DFT results

amorphous HfSiO4, reaction Hf-O + H2O → Hf-OH + H-O of one molecule with one Hf-O bond, at one 1.87 Å bond picked for a low product, with the attacked Hf bonded to 6 O, and the leaving O to 2 Hf at an angle of 149° to the bond, in the product
functional: r²SCAN+rVV10
remark: a learned potential made the glass; other bonds change too; the molecule splits at another bond first; the attacked bond doesn't fully break
Bader charge of the attacked Hf: 2.68 e
Bader charge of the leaving O: -1.30 e
Bader charge of the molecule's O: -1.29 e
Bader charge of the transferred H: 0.63 e

amorphous phase of HfO2, reaction Hf-O + HBr → Hf-Br + H-O of one molecule with one Hf-O bond, at one 2.21 Å bond picked as typical, with the attacked Hf bonded to 6 O, and the leaving O to 4 Hf at angles of 92°, 97° and 121° to the bond, before the molecule comes
functional: r²SCAN+rVV10
remark: a learned potential made the glass
Bader charge of the attacked Hf: 2.61 e
Bader charge of the leaving O: -1.35 e

amorphous phase of Hf2Si2O5N2, reaction Hf-N + NH3 → Hf-NH2 + H-N of one molecule with one Hf-N bond, at one 2.06 Å bond picked for a low transition state, with the attacked Hf bonded to 3 O and 2 N, and the leaving N to 4 Hf at angles of 94°, 103° and 136° to the bond, before the molecule comes
functional: r²SCAN+rVV10
remark: a learned potential made the glass
Bader charge of the attacked Hf: 2.48 e
Bader charge of the leaving N: -1.71 e